We ran PBE on TiRuO₃ in Cc and found that its ΔE relative to R3c is -1.82 meV/atom.

When ScGaO₃ in P6₃/mmc is calculated with MACE-MPA-0 (machine-learned potential), the ΔE relative to R3c is -38.52 meV/atom.

When LiTaO₃ in Pnma is calculated with PBEsol, the ΔE relative to R3c is 99.92 meV/atom.

We ran PBEsol on LiNbO₃ in Pnma (remark: doubtful: it includes the strain energy of another functional's geometry) and found that its ΔE relative to R3c is 83.90 meV/atom.

We ran PBE on tetragonal NaNbO3 in P4/mbm and found that its ΔE relative to R3c is 14.33 meV/atom.